Simulation summary

compound  system  method  remark  result
adsorbed layer of Ir atoms on Al/Ir-terminated IrAl(110)  1.02 nm² cell  rev-vdW-DF2  -  Φ(θ = 1.0 nm⁻²) 5.06 eV; Δq$_{Bader}$ per adsorbate (mean, negative for electron gain) at 1.0 nm⁻² -1.11 e; Φ(θ = 15.6 nm⁻²) 5.60 eV; Δq$_{Bader}$ per adsorbate (mean, negative for electron gain) at 15.6 nm⁻² -0.39 e
amorphous multicomponent oxide with In, Ga and Zn cations in a mole ratio of 3:1:2  O atom (bonded to 2 In and 1 Zn; 3.97 Å from the defect) at interstitial H (charge +1; as a hydroxyl; nearest metals Zn at 2.5 Å, In at 2.7 Å, Ga at 2.8 Å, Ga at 3.0 Å and In at 3.1 Å)  r2SCAN  such values missed their lab check; a learned potential made the glass; the structure isn't a minimum in HSE06  ¹⁷O C_Q 5.64 MHz; quadrupolar asymmetry 0.25
gas-phase ligand exchange SiH(N(CH3)2)3 + AlH3 → SiH2(N(CH3)2)2 + AlH2(N(CH3)2)  -  transition-state theory with Eckart tunneling on PBE0-D3(BJ)//ωB97X-D3(BJ)  not checked against measurements; overstated, as the saddle lies below the reactants  log10 rate constant (cm3 molecule-1 s-1, 100 °C, high-P limit) -9.4; log10 rate constant (cm3 molecule-1 s-1, 200 °C, high-P limit) -9.3; log10 rate constant (cm3 molecule-1 s-1, 300 °C, high-P limit) -9.6; log10 rate constant (cm3 molecule-1 s-1, 400 °C, high-P limit) -10.2
reaction SiF$_{3}$(CH$_{2}$SiH$_{3}$) + H$_{2}$O → SiH$_{3}$(CH$_{3}$) + SiF$_{3}$(OH) in aqueous solution  undissociated molecules at 1 mol/L in pure water, no explicit solvent  r2SCAN-D4/SMD//B3LYP-D4  checked against only a few measurements  Gibbs free energy of reaction at 25 °C -86.6 kJ mol⁻¹
HfCl4 adsorbed on AlN(10-10), with one F on each top Al and one H on each top N  coverage 1.08 per nm², intact  r2SCAN+rVV10  not checked against measurements  adsorption energy E$_{ads}$ (negative = exothermic) -1.39 eV
cyclo[CCCHCHCHCHCHCH]* → CHCHCHCHCCCHCH* on Si-terminated IrSi(011) (b < a < c)  -  RPBE//rev-vdW-DF2  -  forward barrier E$_{a}$,fwd, referenced to the adsorbed reactant 1.06 eV
cleavage of chlorine from surface-bound Al(C$_{2}$H$_{5}$)Cl, with Al(C$_{2}$H$_{5}$) and Cl both staying adsorbed, on θ-CuAl$_{2}$(001) terminated by aluminum  -  harmonic transition-state theory on rev-vdW-DF2  this method missed its lab check on barriers  log10(k$_{1}$/s⁻¹), forward step, T = 200 °C 8.6; log10(k$_{1}$/s⁻¹), forward step, T = 300 °C 9.4; log10(k$_{1}$/s⁻¹), forward step, T = 400 °C 9.9; base-10 logarithm of the per-site reverse rate constant in s⁻¹ at 300 °C and unit coverages 10.5
gaseous MgH(NHMe)  name: hydrido(methylamido)magnesium  ωB97M-V//ωB97X-D3(BJ)  -  N(2p) character of the hole left by vertical ionisation 85 %; H(1s) character of the hole left by vertical ionisation 10 %; root-mean-square (RMS) radius of the orbital from which the electron is removed in vertical ionization 1.3 Å
ionizing collision of an electron with a free SiFI molecule producing SiI + F⁺ + 2e  -  r2SCAN-D4//ωB97X-D3(BJ)  not checked against measurements  thermodynamic threshold (T = 0 K) 23.57 eV
Si(100)-(2×1):H with one H per dimer atom  reaction Si-H* + HfI4 → Si-HfI3* + HI, 1.18 nm² cell, gas at 10 Pa  transition-state theory on optB88-vdW//r2SCAN+rVV10  r2SCAN+rVV10 missed its lab check on sticking probabilities; with estimated vibrations  log10[k(250 °C)/s⁻¹] for the adsorbed precursor state reacting -3.9
F_O in amorphous In-Zn oxide (In:Zn = 2:1)  at an O site originally bonded to In at 2.05 Å, In at 2.11 Å, In at 2.13 Å  HSE06 (relaxed in HSE06)  a learned potential made the glass; not checked against measurements; one site in one model  E$_{CBM}$ - E(+/−) -0.50 eV
gaseous MoH2(HCOO)Cp  -  ωB97M-V//ωB97X-D3(BJ)  a ground state's spin is unsure  spin-state splitting (singlet minus triplet) 0.2 kJ mol⁻¹
monoclinic ZrO$_{2}$ (P21/c) with 3.12% of its metal sites occupied by Ge and 3.12% of its O sites empty, the vacancies being uncompensated  stress-free, one quasi-random Zr31GeO62 cell  r2SCAN+rVV10  not checked against measurements  mean static relative permittivity at constant strain 19.6; direction-averaged optical permittivity 5.11; lowest principal static dielectric constant at constant strain 16.4; second-largest principal static permittivity at constant strain 20.3; maximum principal static dielectric constant, strain-clamped 22.2
polar orthorhombic (Pca21) HfO2 with La on 6.25% of the cation sites and Ta on 6.25% of the cation sites  stress-free, one quasi-random Hf28La2Ta2O64 cell, single domain, axis 1 the long one and 3 along the polarization as counted from fluorite  HSE06  not checked against measurements  piezoelectric constant e$_{33}$ -1.45 C/m²; piezoelectric constant e$_{31}$ -2.22 C/m²; piezoelectric constant e$_{32}$ -1.45 C/m²; piezoelectric constant e$_{15}$ -0.35 C/m²; piezoelectric constant e$_{24}$ 0.55 C/m²
am-In$_{2}$O$_{3}$  O atom (neighbours In at 2.06 Å (which has 4 O), In at 2.21 Å (4 O), In at 2.24 Å (5 O); 2.84 Å from the defect) at an O vacancy (charge 0; the missing O was bonded to 3 In; nearest metals In at 1.7 Å, In at 2.0 Å, In at 2.6 Å, In at 3.8 Å and In at 3.8 Å)  r2SCAN  such values missed their lab check; a learned potential made the glass; it may ionize in a larger cell  ¹⁷O C_Q 5.26 MHz; quadrupolar asymmetry 0.29
methylated a-SiO$_{2}$ slab modeling SiOCH, bearing 2.8 Si-CH$_{3}$ groups and 1.4 OH groups per nm²  reaction C3H9Si* + H2O → C3H10OSi + H* at a full inhibitor layer of (dimethylamino)trimethylsilane (bound by SiMe3(NMe2) + H* → SiC3H9* + C2H7N; 0.7 per nm²), 1.45 nm² cell  optB88-vdW//r2SCAN+rVV10  r2SCAN+rVV10 missed its lab check on layers' densities and losses; one patch of a glass that a learned potential made; the slab may have a lower form  energy barrier with respect to the adsorbed state 1.39 eV; apparent barrier (transition state vs. separated reactants) 1.05 eV; energy of the adsorbed products relative to the separated reactants -0.46 eV; overall reaction energy, separated reactants to separated products 0.61 eV; desorption energy of the gaseous by-product 1.08 eV
amorphous multicomponent oxide with In, Ga and Zn cations in a mole ratio of 1:4:1  O atom (bonded to 3 Ga; 3.53 Å from the defect) at interstitial H (charge +1; as a hydroxyl; nearest metals Ga at 2.4 Å, Ga at 2.6 Å, In at 2.6 Å, Ga at 2.8 Å and Ga at 2.9 Å)  LAK on r2SCAN geometries  such values missed their lab check; a learned potential made the glass; includes a lasting rearrangement of the glass  ¹⁷O C_Q 6.28 MHz
dicobalt hexacarbonyl tert-butylacetylene adsorbed on bare C54-TiSi2(001)  coverage 0.64 per nm², intact  rev-vdW-DF2  not checked against measurements; partly dissociated, with a bond stretched by over 18%; the thin slab distorts; the surface is metastable, as it has a lower form  adsorption energy E$_{ads}$ (negative = exothermic) -4.75 eV
gas-phase ion-pair formation e⁻ + HiPr-amd → (CH3)2CHNHC(CH3)NC(CH3)2⁺ + H⁻ + e⁻  parent molecule: N,N'-diisopropylacetamidine  r2SCAN-D4//ωB97X-D3(BJ)  not checked against measurements  thermodynamic threshold (T = 0 K) 7.64 eV
H-terminated Si(001)-(2×1) except at the reaction site  reaction Br* + H* → HBr(g) (recombinative desorption) at the two atoms of one dimer (Ge-Br and Ge-H), 2.36 nm² cell  RPBE//r2SCAN+rVV10  r2SCAN+rVV10 missed its lab check on barriers; the saddle may be that of another motion  activation energy 1.72 eV; reverse barrier height with respect to the products in their adsorbed state 0.01 eV; overall reaction barrier, maximum energy rise from any state to a subsequent state, including product desorption 1.72 eV
pristine surface of amorphous InGaZnO$_{4}$  Si atom (bonded to N and 3 C; one of 2 alike) of intact adsorbed SiMe3(NHSiMe3), coverage 0.86 per nm²  r2SCAN+rVV10  one small patch, and a learned potential made the glass; a bond of the surface opens  interatomic distance between bonded Si and N atoms 1.84 Å; minimum bond distance r$_{min}$(Si–C) 1.85 Å; longest Si–C bond length 1.86 Å; z coordinate relative to the highest non-hydrogen atom of the slab without adsorbate 0.6 Å
slab model of the orthorhombic Pbcn Hf$_{0.5}$Zr$_{0.5}$O$_{2}$ (001) surface (free-standing, 6 cation layers)  indexed on a 5.0 × 5.7 × 5.2 Å cell, Hf and Zr in alternate planes, with 1 H2O taken up on each face per 28 Å² cell  r2SCAN+rVV10  this method missed its lab check  E$_{surf}$ (mean of both faces, relative to the crystal and free H2O at 0 K) 0.84 J/m2; ΔE$_{ads}$ per H$_{2}$O vs. the bare slab (exothermic if negative) -1.928 eV
diffusion of the Si self-interstitial along the (103)[010] symmetric tilt grain boundary in C11b MoSi2  -  PBEsol  not checked against measurements  migration energy along [010] 0.48 eV; migration energy along [$\bar{3}$01] 1.84 eV; lowest activation energy for migration along the boundary minus that in the bulk 0.07 eV; migration barrier in the easiest direction minus the bulk's, plus the segregation energy -0.68 eV
gas-phase reaction MoF(OH)4 → Mo(OH)4 + F  -  PBE0-D3(BJ)  -  Mo-F bond length to the leaving ligand in the reactant 1.947 Å; summed Wiberg-Mayer bond order to the departing ligand 0.54; relaxed force constant of the dissociating bond 273 N/m; QTAIM charge of the leaving ligand in the reactant -0.73 e; electronic bond dissociation energy without fragment relaxation 508 kJ mol⁻¹